{"compound": "La₂FeNiSi₂", "space_group": "P4̄m2, #115", "system": "double counting: fixed, kelvin: 600", "method": "PBEsol+DMFT at 600 K with a fixed double counting, paramagnetic", "PM-state E_gap (DMFT) [eV]": 0.0, "mass renormalisation factor within DMFT": 2.30, "γ per formula unit (DMFT) [mJ/(mol K²)]": 33.1, "maximum single-axis long-lived local moment of the paramagnetic phase from DMFT [μ_B]": 1.10, "largest unscreened (instantaneous) local moment along one axis within DMFT [μ_B]": 1.99}
{"compound": "Co₂PdIn₂", "space_group": "I4/mmm, #139", "system": "double counting: fixed, bands: r2scan, kelvin: 600", "method": "r²SCAN+DMFT at 600 K with a fixed double counting, paramagnetic", "PM-state E_gap (DMFT) [eV]": 0.0, "maximum single-axis long-lived local moment of the paramagnetic phase from DMFT [μ_B]": 0.89, "largest unscreened (instantaneous) local moment along one axis within DMFT [μ_B]": 1.59}
{"compound": "NiPd₄Au₆", "space_group": "C2/m, #12", "system": "double counting: fixed, bands: r2scan, kelvin: 600", "method": "r²SCAN+DMFT at 600 K with a fixed double counting, paramagnetic", "PM-state E_gap (DMFT) [eV]": 0.0, "maximum single-axis long-lived local moment of the paramagnetic phase from DMFT [μ_B]": 0.69, "largest unscreened (instantaneous) local moment along one axis within DMFT [μ_B]": 1.02}
{"compound": "Cr₂GaN MAX phase", "system": "double counting: following, bands: pbesol, kelvin: 600", "method": "PBEsol+DMFT at 600 K, paramagnetic", "PM-state E_gap (DMFT) [eV]": 0.0, "long-time local moment from DMFT [μ_B]": 2.10, "DMFT local moment μ_loc (instantaneous) [μ_B]": 2.76}
{"compound": "TaMn2Fe6", "space_group": "I41/amd", "system": "u: 5.0, double counting: fixed, bands: r2scan, kelvin: 600", "method": "r²SCAN+DMFT at 600 K with U = 5 eV and a fixed double counting, paramagnetic", "PM-state E_gap (DMFT) [eV]": 0.0, "maximum single-axis long-lived local moment of the paramagnetic phase from DMFT [μ_B]": 3.11, "largest unscreened (instantaneous) local moment along one axis within DMFT [μ_B]": 3.41}
{"compound": "Mo3Mn2C", "space_group": "R3", "system": "double counting: fixed, bands: r2scan, kelvin: 600", "method": "r²SCAN+DMFT at 600 K with a fixed double counting, paramagnetic", "PM-state E_gap (DMFT) [eV]": 0.0, "maximum single-axis long-lived local moment of the paramagnetic phase from DMFT [μ_B]": 1.01, "largest unscreened (instantaneous) local moment along one axis within DMFT [μ_B]": 2.33}
{"compound": "Nb₃TcO₁₀", "space_group": "I4/mmm, #139", "system": "u: 4.7, j: 0.1, double counting: following, bands: pbesol, kelvin: 600", "method": "PBEsol+DMFT at 600 K with U = 4.7 eV and J = 0.1 eV, paramagnetic", "PM-state E_gap (DMFT) [eV]": 0.0, "mass renormalisation factor within DMFT": 1.29, "γ per formula unit (DMFT) [mJ/(mol K²)]": 24.9, "maximum single-axis long-lived local moment of the paramagnetic phase from DMFT [μ_B]": 0.33, "largest unscreened (instantaneous) local moment along one axis within DMFT [μ_B]": 1.60}
{"compound": "MoSi2-type FeAl₂", "space_group": "I4/mmm, #139", "method": "PBEsol+DMFT at 600 K with a fixed double counting, paramagnetic", "PM-state E_gap (DMFT) [eV]": 0.0, "largest unscreened (instantaneous) local moment along one axis within DMFT [μ_B]": 1.61, "maximum single-axis long-lived local moment of the paramagnetic phase from DMFT [μ_B]": 0.11}
{"compound": "La₂Fe₃Si₄", "space_group": "Cmcm, #63", "system": "double counting: fixed, bands: pbesol, kelvin: 600", "method": "PBEsol+DMFT at 600 K with a fixed double counting, paramagnetic", "PM-state E_gap (DMFT) [eV]": 0.0, "mass renormalisation factor within DMFT": 1.75, "γ per formula unit (DMFT) [mJ/(mol K²)]": 38.6, "maximum single-axis long-lived local moment of the paramagnetic phase from DMFT [μ_B]": 0.79, "largest unscreened (instantaneous) local moment along one axis within DMFT [μ_B]": 1.93}
{"compound": "MnO₃", "space_group": "Ama2, #40", "system": "double counting: fixed, bands: pbesol, kelvin: 600", "method": "PBEsol+DMFT at 600 K with a fixed double counting, paramagnetic", "PM-state E_gap (DMFT) [eV]": 0.0, "mass renormalisation factor within DMFT": 1.69, "γ per formula unit (DMFT) [mJ/(mol K²)]": 7.6, "maximum single-axis long-lived local moment of the paramagnetic phase from DMFT [μ_B]": 0.47, "largest unscreened (instantaneous) local moment along one axis within DMFT [μ_B]": 1.83}
{"compound": "Sc₅Co₂Pd₄Sn₂Sb₃", "space_group": "I4̄m2, #119", "system": "double counting: fixed, bands: pbesol, kelvin: 600", "method": "PBEsol+DMFT at 600 K with a fixed double counting, paramagnetic", "PM-state E_gap (DMFT) [eV]": 0.0, "mass renormalisation factor within DMFT": 2.33, "γ per formula unit (DMFT) [mJ/(mol K²)]": 64.4, "maximum single-axis long-lived local moment of the paramagnetic phase from DMFT [μ_B]": 0.80, "largest unscreened (instantaneous) local moment along one axis within DMFT [μ_B]": 1.55}
{"compound": "CoNiGe", "space_group": "P6₃/mmc, #194", "system": "double counting: fixed, kelvin: 600", "method": "r²SCAN+DMFT at 600 K with a fixed double counting, paramagnetic", "PM-state E_gap (DMFT) [eV]": 0.0}
{"compound": "FePd₆Au", "space_group": "I4₁/amd, #141", "method": "r²SCAN+DMFT at 600 K with a fixed double counting, paramagnetic", "PM-state E_gap (DMFT) [eV]": 0.0, "largest unscreened (instantaneous) local moment along one axis within DMFT [μ_B]": 3.14, "maximum single-axis long-lived local moment of the paramagnetic phase from DMFT [μ_B]": 3.05}
{"compound": "Ni2Pd3Au", "space_group": "Pmma", "method": "PBEsol+DMFT at 600 K with a fixed double counting, paramagnetic", "PM-state E_gap (DMFT) [eV]": 0.0, "mass renormalisation factor within DMFT": 2.10, "γ per formula unit (DMFT) [mJ/(mol K²)]": 69.8, "largest unscreened (instantaneous) local moment along one axis within DMFT [μ_B]": 1.08, "maximum single-axis long-lived local moment of the paramagnetic phase from DMFT [μ_B]": 0.60}
{"compound": "WMn₃Al₄Si₄", "space_group": "C2, #5", "method": "PBEsol+DMFT at 600 K with a fixed double counting, paramagnetic", "PM-state E_gap (DMFT) [eV]": 0.0, "mass renormalisation factor within DMFT": 1.56, "γ per formula unit (DMFT) [mJ/(mol K²)]": 48.9, "largest unscreened (instantaneous) local moment along one axis within DMFT [μ_B]": 2.02, "long-time local moment from DMFT [μ_B]": 0.64}
{"compound": "NbFe12Co3Be32", "space_group": "I-4m2", "system": "double counting: fixed, bands: r2scan, kelvin: 600", "method": "r²SCAN+DMFT at 600 K with a fixed double counting, paramagnetic", "PM-state E_gap (DMFT) [eV]": 0.0, "maximum single-axis long-lived local moment of the paramagnetic phase from DMFT [μ_B]": 0.86, "largest unscreened (instantaneous) local moment along one axis within DMFT [μ_B]": 1.87}
{"compound": "CaMnN₂", "space_group": "P2₁/c, #14", "system": "double counting: following, bands: pbesol, kelvin: 600", "method": "PBEsol+DMFT at 600 K, paramagnetic", "PM-state E_gap (DMFT) [eV]": 0.0, "mass renormalisation factor within DMFT": 1.60, "γ per formula unit (DMFT) [mJ/(mol K²)]": 13.1, "maximum single-axis long-lived local moment of the paramagnetic phase from DMFT [μ_B]": 0.64, "largest unscreened (instantaneous) local moment along one axis within DMFT [μ_B]": 2.04}
{"compound": "WFeB", "space_group": "Pnma", "system": "double counting: fixed, kelvin: 600", "method": "r²SCAN+DMFT at 600 K with a fixed double counting, paramagnetic", "PM-state E_gap (DMFT) [eV]": 0.0}
{"compound": "ordered LaMn₂Ge₀.₅Si₀.₅C", "space_group": "Amm2, #38", "system": "j: 0.73, double counting: fixed, bands: r2scan, kelvin: 600", "method": "r²SCAN+DMFT at 600 K with J = 0.73 eV and a fixed double counting, paramagnetic", "PM-state E_gap (DMFT) [eV]": 0.0, "maximum single-axis long-lived local moment of the paramagnetic phase from DMFT [μ_B]": 1.75}
{"compound": "Co₂₁Sn₂B₆", "space_group": "Fm3̄m, #225", "system": "double counting: fixed, bands: pbesol, kelvin: 600", "method": "PBEsol+DMFT at 600 K with a fixed double counting, paramagnetic", "PM-state E_gap (DMFT) [eV]": 0.0, "mass renormalisation factor within DMFT": 1.79, "γ per formula unit (DMFT) [mJ/(mol K²)]": 267.6, "maximum single-axis long-lived local moment of the paramagnetic phase from DMFT [μ_B]": 0.74, "largest unscreened (instantaneous) local moment along one axis within DMFT [μ_B]": 1.65}
{"compound": "Ta₂MoFe₆", "space_group": "P6₃/mmc, #194", "system": "double counting: fixed, bands: pbesol, kelvin: 600", "method": "PBEsol+DMFT at 600 K with a fixed double counting, paramagnetic", "PM-state E_gap (DMFT) [eV]": 0.0, "mass renormalisation factor within DMFT": 2.02, "γ per formula unit (DMFT) [mJ/(mol K²)]": 92.1, "maximum single-axis long-lived local moment of the paramagnetic phase from DMFT [μ_B]": 0.88, "largest unscreened (instantaneous) local moment along one axis within DMFT [μ_B]": 2.01}
{"compound": "ZnCrO₃", "space_group": "P1̄, #2", "system": "u: 7.5, double counting: following, kelvin: 600", "method": "PBEsol+DMFT at 600 K with U = 7.5 eV, paramagnetic", "PM-state E_gap (DMFT) [eV]": 0.0, "mass renormalisation factor within DMFT": 4.30, "γ per formula unit (DMFT) [mJ/(mol K²)]": 44.6, "maximum single-axis long-lived local moment of the paramagnetic phase from DMFT [μ_B]": 2.00, "largest unscreened (instantaneous) local moment along one axis within DMFT [μ_B]": 2.34}
{"compound": "La₃Co₂Pd₁₈Si₆", "space_group": "Immm, #71", "system": "double counting: fixed, bands: pbesol, kelvin: 600", "method": "PBEsol+DMFT at 600 K with a fixed double counting, paramagnetic", "PM-state E_gap (DMFT) [eV]": 0.0, "mass renormalisation factor within DMFT": 2.00, "γ per formula unit (DMFT) [mJ/(mol K²)]": 95.9, "maximum single-axis long-lived local moment of the paramagnetic phase from DMFT [μ_B]": 1.09, "largest unscreened (instantaneous) local moment along one axis within DMFT [μ_B]": 1.64}
{"compound": "Nb2FeB2", "space_group": "P4/mbm", "system": "double counting: fixed, bands: pbesol, kelvin: 600", "method": "PBEsol+DMFT at 600 K with a fixed double counting, paramagnetic", "PM-state E_gap (DMFT) [eV]": 0.0, "maximum single-axis long-lived local moment of the paramagnetic phase from DMFT [μ_B]": 1.65, "largest unscreened (instantaneous) local moment along one axis within DMFT [μ_B]": 2.21}
{"compound": "Fe₅B₃", "space_group": "I4/mcm, #140", "system": "double counting: fixed, bands: r2scan, kelvin: 600", "method": "r²SCAN+DMFT at 600 K with a fixed double counting, paramagnetic", "PM-state E_gap (DMFT) [eV]": 0.0, "maximum single-axis long-lived local moment of the paramagnetic phase from DMFT [μ_B]": 0.86, "largest unscreened (instantaneous) local moment along one axis within DMFT [μ_B]": 1.93}
{"compound": "L12 Fe₃Pd", "space_group": "Pm3̄m, #221", "system": "j: 1.0, double counting: fixed, bands: pbesol, kelvin: 600", "method": "PBEsol+DMFT at 600 K with J = 1 eV and a fixed double counting, paramagnetic", "PM-state E_gap (DMFT) [eV]": 0.0, "maximum single-axis long-lived local moment of the paramagnetic phase from DMFT [μ_B]": 2.61, "largest unscreened (instantaneous) local moment along one axis within DMFT [μ_B]": 2.83}
{"compound": "Fe₆CoRhPt", "space_group": "P3̄m1, #164", "system": "double counting: fixed, bands: r2scan, kelvin: 600", "method": "r²SCAN+DMFT at 600 K with a fixed double counting, paramagnetic", "PM-state E_gap (DMFT) [eV]": 0.0, "maximum single-axis long-lived local moment of the paramagnetic phase from DMFT [μ_B]": 2.54, "largest unscreened (instantaneous) local moment along one axis within DMFT [μ_B]": 2.77}
{"compound": "Y₂Mn₃Ni", "space_group": "R3̄m, #166", "system": "double counting: fixed, bands: r2scan, kelvin: 600", "method": "r²SCAN+DMFT at 600 K with a fixed double counting, paramagnetic", "PM-state E_gap (DMFT) [eV]": 0.0, "maximum single-axis long-lived local moment of the paramagnetic phase from DMFT [μ_B]": 2.82, "largest unscreened (instantaneous) local moment along one axis within DMFT [μ_B]": 3.20}
{"compound": "Ta₃VMn₈", "space_group": "P3m1, #156", "system": "double counting: fixed, bands: pbesol, kelvin: 600", "method": "PBEsol+DMFT at 600 K with a fixed double counting, paramagnetic", "PM-state E_gap (DMFT) [eV]": 0.0, "mass renormalisation factor within DMFT": 1.79, "γ per formula unit (DMFT) [mJ/(mol K²)]": 105.8, "maximum single-axis long-lived local moment of the paramagnetic phase from DMFT [μ_B]": 0.97, "largest unscreened (instantaneous) local moment along one axis within DMFT [μ_B]": 2.26}
{"compound": "Sr₂Fe₃RuSi₄", "space_group": "P4/nmm, #129", "system": "double counting: fixed, bands: r2scan, kelvin: 600", "method": "r²SCAN+DMFT at 600 K with a fixed double counting, paramagnetic", "PM-state E_gap (DMFT) [eV]": 0.0, "maximum single-axis long-lived local moment of the paramagnetic phase from DMFT [μ_B]": 0.56, "largest unscreened (instantaneous) local moment along one axis within DMFT [μ_B]": 1.80}
{"compound": "Sc₃NbFe₆Al₂", "space_group": "Cm, #8", "system": "double counting: fixed, bands: pbesol, kelvin: 600", "method": "PBEsol+DMFT at 600 K with a fixed double counting, paramagnetic", "PM-state E_gap (DMFT) [eV]": 0.0, "mass renormalisation factor within DMFT": 2.20, "γ per formula unit (DMFT) [mJ/(mol K²)]": 134.8, "maximum single-axis long-lived local moment of the paramagnetic phase from DMFT [μ_B]": 0.90, "largest unscreened (instantaneous) local moment along one axis within DMFT [μ_B]": 1.95}
{"compound": "TaVFe₂SnSb", "space_group": "P4̄m2, #115", "system": "double counting: fixed, bands: r2scan, kelvin: 600", "method": "r²SCAN+DMFT at 600 K with a fixed double counting, paramagnetic", "PM-state E_gap (DMFT) [eV]": 0.0, "maximum single-axis long-lived local moment of the paramagnetic phase from DMFT [μ_B]": 0.51, "largest unscreened (instantaneous) local moment along one axis within DMFT [μ_B]": 1.85}